Compound & System & Method & Remark & Result \\
\hline
amorphous mixed oxide of indium, gallium and zinc in the atomic proportions 1:1:4 & Zn atom (bonded to 4 O at 1.86 to 2.12 Å), melt-quench model no. 2, without defects & HSE06 on r²SCAN geometries & such values missed their lab check; a learned potential made the glass & C_Q(⁶⁷Zn) 35.0 MHz \\
amorphous mixed oxide of indium, gallium and zinc in the atomic proportions 1:2:1 & Zn atom (bonded to 4 O; 3.28 Å from the defect) at an O vacancy holding one H (charge -1; as H on metal; the missing O was bonded to 2 In and 1 Ga; nearest metals Ga at 1.6 Å, In at 1.9 Å, In at 2.3 Å, In at 3.2 Å and Zn at 3.3 Å) & r2SCAN meta-GGA & such values missed their lab check; a learned potential made the glass; metals trap two of the electrons, and in HSE06 such forms are almost never as stable as charge +1 & C_Q(⁶⁷Zn) -22.5 MHz; electric-field-gradient (EFG) asymmetry η 0.21 \\
amorphous phase of InGaZnO$_4$ (270 K/ps quench) & Zn atom (bonded to 5 O; to 4 O without the defect; 2.71 Å from the defect) at interstitial H (charge +1; as a hydroxyl; nearest metals Zn at 2.6 Å, Ga at 2.7 Å, In at 2.7 Å, Zn at 2.7 Å and Zn at 2.8 Å) & r2SCAN meta-GGA & such values missed their lab check; a learned potential made the glass & C_Q(⁶⁷Zn) 22.8 MHz; electric-field-gradient (EFG) asymmetry η 0.81 \\
a-InZnO (In:Zn = 1:5) & Zn atom (neighbours O at 1.89, 1.98 and 2.20 Å; H at 1.58 Å; nearest metal Zn at 2.56 Å; 1.58 Å from the defect) at an O vacancy holding two H (charge 0; as two H on metals; the missing O was bonded to 1 In and 3 Zn; nearest metals Zn at 2.0 Å, Zn at 2.1 Å, In at 2.4 Å, Zn at 2.6 Å and Zn at 2.6 Å) & LAK on r²SCAN geometries & such values missed their lab check; a learned potential made the glass & C_Q(⁶⁷Zn) 35.2 MHz; electric-field-gradient (EFG) asymmetry η 0.62 \\
amorphous mixed oxide of indium, gallium and zinc in the atomic proportions 2:1:2 & Zn atom (bonded to 6 O; 2.97 Å from the defect) at interstitial H (charge +1; as a hydroxyl; nearest metals Ga at 2.3 Å, Ga at 2.3 Å, Zn at 2.7 Å, In at 2.8 Å and Zn at 3.0 Å) & r2SCAN meta-GGA & such values missed their lab check; a learned potential made the glass & C_Q(⁶⁷Zn) 7.5 MHz; electric-field-gradient (EFG) asymmetry η 0.08 \\
a-InZnO (In:Zn = 1:2) & Zn atom (bonded to 4 O; 2.40 Å from the defect) at interstitial H (charge -1; as a hydroxyl; nearest metals Zn at 2.4 Å, In at 2.4 Å, In at 2.8 Å, Zn at 3.0 Å and In at 3.0 Å) & r2SCAN meta-GGA & such values missed their lab check; a learned potential made the glass; it may ionize in a larger cell; metals trap two of the electrons, and in HSE06 such forms are almost never as stable as charge +1 & C_Q(⁶⁷Zn) -18.3 MHz; electric-field-gradient (EFG) asymmetry η 0.54 \\
amorphous In-Ga-Zn oxide (In:Ga:Zn = 4:1:1) & Zn atom (bonded to 4 O; 2.71 Å from the defect) at an O vacancy holding two H (charge +2; as one H on metal and a hydroxyl; the missing O was bonded to 3 In and 1 Ga; nearest metals In at 2.2 Å, In at 2.2 Å, In at 2.3 Å, Ga at 2.4 Å and In at 3.1 Å) & HSE06 on r²SCAN geometries & such values missed their lab check; a learned potential made the glass & C_Q(⁶⁷Zn) 15.8 MHz \\
a-GaZnO (Ga:Zn = 1:5) & Zn atom (bonded to 4 O; to 3 O without the defect; 2.71 Å from the defect) at an O vacancy holding one H (charge -1; as H on metal; the missing O was bonded to 1 Ga and 2 Zn; nearest metals Zn at 1.8 Å, Zn at 2.1 Å, Zn at 2.7 Å, Zn at 2.7 Å and Ga at 2.9 Å) & HSE06 on r²SCAN geometries & such values missed their lab check; a learned potential made the glass; metals trap two of the electrons, and in HSE06 such forms are almost never as stable as charge +1 & C_Q(⁶⁷Zn) 30.0 MHz \\
amorphous In-Ga-Zn oxide (In:Ga:Zn = 2:1:3) & Zn atom (bonded to 4 O at 1.94 to 1.99 Å), defect-free, quenched sample 2 & LAK on r²SCAN geometries & such values missed their lab check; a learned potential made the glass & C_Q(⁶⁷Zn) 13.5 MHz \\
a-InZnO (In:Zn = 2:1) & Zn atom (neighbours O at 1.90, 1.97, 1.99 and 2.02 Å; nearest metal Zn at 2.78 Å; 2.25 Å from the defect) at an O vacancy (charge +2; the missing O was bonded to 3 In and 1 Zn; nearest metals In at 2.1 Å, In at 2.2 Å, Zn at 2.3 Å, In at 2.7 Å and Zn at 3.2 Å) & HSE06 on r²SCAN geometries & such values missed their lab check; a learned potential made the glass; includes a lasting rearrangement of the glass & C_Q(⁶⁷Zn) -14.1 MHz; electric-field-gradient (EFG) asymmetry η 0.81 \\
amorphous mixed oxide of indium, gallium and zinc in the atomic proportions 2:1:1 & Zn atom (bonded to 4 O; 2.65 Å from the defect) at an O vacancy holding one H (charge -1; as H on metal; the missing O was bonded to 1 Ga and 2 Zn; nearest metals Zn at 1.6 Å, Ga at 1.6 Å, Zn at 2.2 Å, Zn at 2.6 Å and In at 3.3 Å) & r2SCAN meta-GGA & such values missed their lab check; a learned potential made the glass; the structure isn't a minimum in HSE06; it may ionize in a larger cell; metals trap two of the electrons, and in HSE06 such forms are almost never as stable as charge +1 & C_Q(⁶⁷Zn) 39.8 MHz; electric-field-gradient (EFG) asymmetry η 0.70 \\
a-InZnO (In:Zn = 1:3) & Zn atom (bonded to 4 O; 2.81 Å from the defect) at interstitial H (charge -1; as a hydroxyl; nearest metals Zn at 2.4 Å, In at 2.5 Å, Zn at 2.6 Å, In at 2.6 Å and Zn at 2.8 Å) & HSE06 on r²SCAN geometries & such values missed their lab check; a learned potential made the glass; metals trap two of the electrons, and in HSE06 such forms are almost never as stable as charge +1; includes a lasting rearrangement of the glass; the sign means little, as η is near 1 & C_Q(⁶⁷Zn) -21.8 MHz \\
amorphous mixed oxide of indium, gallium and zinc in the atomic proportions 5:1:6 & Zn atom (with a share of the trapped electrons; neighbours O at 1.99, 2.00 and 2.01 Å; nearest metal Ga at 2.54 Å; 1.72 Å from the defect) at an O vacancy (charge 0; the missing O was bonded to 1 In, 1 Ga and 1 Zn; nearest metals Ga at 1.5 Å, Zn at 1.7 Å, In at 2.4 Å, Zn at 3.2 Å and In at 3.7 Å) & LAK on r²SCAN geometries & such values missed their lab check; a learned potential made the glass & C_Q(⁶⁷Zn) 8.7 MHz; electric-field-gradient (EFG) asymmetry η 0.66 \\
amorphous mixed oxide of indium, gallium and zinc in the atomic proportions 2:3:1 & Zn atom (bonded to 4 O; 3.60 Å from the defect) at an O vacancy (charge 0; the missing O was bonded to 1 In and 2 Ga; nearest metals Ga at 1.4 Å, Ga at 1.7 Å, In at 2.3 Å, Ga at 3.5 Å and Zn at 3.6 Å) & r2SCAN meta-GGA & such values missed their lab check; a learned potential made the glass & C_Q(⁶⁷Zn) 19.0 MHz; electric-field-gradient (EFG) asymmetry η 0.22 \\
amorphous mixed oxide of indium, gallium and zinc in the atomic proportions 1:1:2 & Zn atom (bonded to 4 O at 1.90 to 2.05 Å), melt-quench model no. 3, without defects & HSE06 on r²SCAN geometries & such values missed their lab check; a learned potential made the glass & C_Q(⁶⁷Zn) -19.5 MHz \\
a-GaZnO (Ga:Zn = 2:1) & Zn atom (bonded to 4 O; 2.60 Å from the defect) at interstitial H (charge +1; as a hydroxyl; nearest metals Zn at 2.3 Å, Ga at 2.4 Å, Zn at 2.6 Å, Zn at 2.8 Å and Ga at 3.1 Å) & r2SCAN meta-GGA & such values missed their lab check; a learned potential made the glass; the sign means little, as η is near 1 & C_Q(⁶⁷Zn) 15.9 MHz; electric-field-gradient (EFG) asymmetry η 0.96 \\
amorphous mixed oxide of indium, gallium and zinc in the atomic proportions 1:3:2 & Zn atom (bonded to 4 O; 3.02 Å from the defect) at an O vacancy (charge +2; the missing O was bonded to 1 In, 1 Ga and 1 Zn; nearest metals In at 2.2 Å, Ga at 2.5 Å, Zn at 2.7 Å, Zn at 3.0 Å and Ga at 3.8 Å) & LAK on r²SCAN geometries & such values missed their lab check; a learned potential made the glass; includes a lasting rearrangement of the glass & C_Q(⁶⁷Zn) 40.8 MHz \\
amorphous mixed oxide of indium, gallium and zinc in the atomic proportions 1:3:6 & Zn atom (bonded to 4 O at 1.90 to 2.01 Å), melt-quench model no. 2, without defects & r²SCAN with semicore states & such values missed their lab check; a learned potential made the glass & C_Q(⁶⁷Zn) 18.1 MHz \\
amorphous In-Ga-Zn oxide (In:Ga:Zn = 4:2:3) & Zn atom (bonded to 4 O at 1.95 to 2.06 Å), defect-free, quenched sample 5 & HSE06 on r²SCAN geometries & such values missed their lab check; a learned potential made the glass & C_Q(⁶⁷Zn) -12.1 MHz \\
a-InZnO (In:Zn = 5:1) & Zn atom (neighbours O at 1.97, 1.97 and 2.03 Å; H at 1.65 Å; nearest metal In at 2.93 Å; 1.65 Å from the defect) at interstitial H (charge -1; as H on metal; nearest metals Zn at 1.6 Å, In at 1.9 Å, In at 2.9 Å, Zn at 3.1 Å and In at 3.5 Å) & HSE06 on r²SCAN geometries & such values missed their lab check; a learned potential made the glass; usually not the lowest form at this charge & C_Q(⁶⁷Zn) 15.2 MHz; electric-field-gradient (EFG) asymmetry η 0.60 \\
amorphous In-Zn oxide (In:Zn = 1:1) & Zn atom (bonded to 4 O; 3.48 Å from the defect) at an O vacancy holding one H (charge -1; as H on metal; the missing O was bonded to 2 In and 1 Zn; nearest metals In at 1.9 Å, Zn at 2.1 Å, In at 2.2 Å, In at 3.2 Å and Zn at 3.6 Å) & r2SCAN meta-GGA & such values missed their lab check; a learned potential made the glass; the structure isn't a minimum in HSE06; it may ionize in a larger cell; metals trap two of the electrons, and in HSE06 such forms are almost never as stable as charge +1 & C_Q(⁶⁷Zn) 11.8 MHz; electric-field-gradient (EFG) asymmetry η 0.76 \\